DFT results

oxygen vacancy with incorporated nitrogen near the interface between amorphous SiO₂ and the amorphous InGaZnO₄ beneath it, at a depth of 1.3 Å in amorphous InGaZnO₄ from interface 1
functional: TASK
remark: one site in one model; the glass itself may hold the carrier; the passivant doesn't stay bonded at the defect; includes a wider rearrangement of the stack; an unsure charge correction; the same calculation in HSE06 missed its lab check
+5/0 CTL referenced to the VBM of amorphous InGaZnO₄: 0.91 eV
+4/0 CTL referenced to the VBM of amorphous InGaZnO₄: 0.93 eV